We ran r2SCAN+rVV10 on a vacuum-separated ZrO2 (011) slab containing 8 cation planes and constructed from the non-centrosymmetric orthorhombic structure (space group Pca2_1) (polar axis ∥ c, biaxial strain ε = -1.5%, uncapped) (remark: not checked against measurements) and found that its in-plane normal stress of the equally strained bulk along the 5.19 Å lattice vector (positive in tension) is -6.21 GPa, its in-plane σ_bulk perpendicular to the 5.19 Å cell edge at the same strain (σ > 0 in tension) is -5.15 GPa and its bulk shear stress magnitude τ at the same strain (in-plane, along the 5.19 Å cell edge) is 0.01 GPa.